First-principles data

Compound, Symmetry, Case, Functional, Result
Mg2O4Si, #164, "biaxially strained by +1.5% in the (0001) plane, cell otherwise fixed", rigid-ion Morse (force field), elastic strain energy 3.370 meV atom⁻¹; average in-plane stress (σ_xx + σ_yy)/2 (tensile > 0) 3.203 GPa
ordered InSb0.75P0.25, #8, +2% uniaxial strain parallel to [001], BEEF-vdW, elastic strain energy 2.142 meV atom⁻¹; tension-positive uniaxial stress 1.028 GPa
Al2As3In5P4, #160, "biaxial ε_∥ = +2.4%, (0001) plane", PET-OMAD-S+D3(BJ) (machine-learned potential), elastic strain energy 11.23 meV atom⁻¹; average in-plane stress (σ_xx + σ_yy)/2 (tensile > 0) 3.038 GPa
SrHfO3, Cmcm, +2% biaxial strain in the (001) plane, PET-MAD-S 1.6+D3(BJ) (machine-learned potential), elastic strain energy 10.56 meV atom⁻¹; average in-plane stress (σ_xx + σ_yy)/2 (tensile > 0) 6.254 GPa
O4SiZn2, #121, +0.5% uniaxial strain parallel to [001], LDA+U, elastic strain energy 0.032 meV atom⁻¹; tension-positive uniaxial stress 0.252 GPa
cesium potassium sodium antimonide CsKNaSb, #164, -1.5% uniaxial strain parallel to [11-20], DFT-PBEsol, elastic strain energy 0.694 meV atom⁻¹; tension-positive uniaxial stress -0.374 GPa
ordered Ga0.5Al0.5BN2, #160, "biaxial ε_∥ = -1%, (0001) plane", mBEEF, elastic strain energy 3.987 meV atom⁻¹; average in-plane stress (σ_xx + σ_yy)/2 (tensile > 0) -6.529 GPa
Ag2SSe3SiZn, #8, "biaxially strained by -2.4% in the (100) plane, cell otherwise fixed", r2SCAN+D3(BJ), elastic strain energy 11.89 meV atom⁻¹; average in-plane stress (σ_xx + σ_yy)/2 (tensile > 0) -3.543 GPa
Al2InNP2, #119, -4.5% uniaxial strain parallel to [001], DFT (r2SCAN), elastic strain energy 8.147 meV atom⁻¹; tension-positive uniaxial stress -3.098 GPa
Cs4BaSr3Bi4, I-42m, -1.6% biaxial strain in the (001) plane, PET-OMat-S (machine-learned potential), elastic strain energy 1.775 meV atom⁻¹; average in-plane stress (σ_xx + σ_yy)/2 (tensile > 0) -0.349 GPa
AcRhH6, R-3m, -2% biaxial strain in the (0001) plane, DFT-PBEsol, elastic strain energy 3.622 meV atom⁻¹; average in-plane stress (σ_xx + σ_yy)/2 (tensile > 0) -3.061 GPa
gold indium telluride AuInTe2, #1, "biaxial ε_∥ = +1.6%, (001) plane", DFT-PBEsol, elastic strain energy 2.663 meV atom⁻¹; average in-plane stress (σ_xx + σ_yy)/2 (tensile > 0) 0.867 GPa
CdMgPbSe4Zn, #82, "[110] axis strained by +2%, remaining dimensions unchanged", DFT-PBEsol, elastic strain energy 1.988 meV atom⁻¹; tension-positive uniaxial stress 1.122 GPa
Ga2InSe2Te, #156, "biaxial ε_∥ = +3.6%, (0001) plane", r2SCAN+D3(BJ), elastic strain energy 20.23 meV atom⁻¹; average in-plane stress (σ_xx + σ_yy)/2 (tensile > 0) 3.024 GPa
AlAs2B, #115, "biaxial ε_∥ = -0.75%, (001) plane", DFT (r2SCAN), elastic strain energy 1.182 meV atom⁻¹; average in-plane stress (σ_xx + σ_yy)/2 (tensile > 0) -1.420 GPa
LiF, Fm-3m, +1.6% biaxial strain in the (110) plane, PET-OMat-S (machine-learned potential), elastic strain energy 1.893 meV atom⁻¹; average in-plane stress (σ_xx + σ_yy)/2 (tensile > 0) 2.284 GPa